Fe5Pt5Pd2 in C2/m
functional: EAM (force field)
remark: without LO-TO splitting
maximum zone-center phonon frequency (no LO-TO splitting): 247 cm^-1

α-copper gallium oxide, substitutional vanadium on the gallium site, 25% V doping
functional: TASK
cell spin magnetic moment: 2 Bohr magnetons
maximum site-projected spin moment: 1.925 Bohr magnetons

Mn2CoGa in F-43m, substitutional chromium on the gallium site, substituted fraction x = 1/8
functional: r²SCAN
remark: doubtful: the run may have ended in a false, metastable or unconverged electronic or spin state
a-axis lattice constant: 5.898 Å
average distance from the dopant site to its 8 nearest neighbors: 2.539 Å
lattice volume change on a per-atom basis: 0.279 %

Ge7S2Se2Te3 in Cm, neutral Se-on-S antisite (site 1 of 2), 56-atom cell, from the pure elements
functional: HSE06
remark: doubtful: it includes the strain energy of another functional's geometry
formation enthalpy: -0.09 eV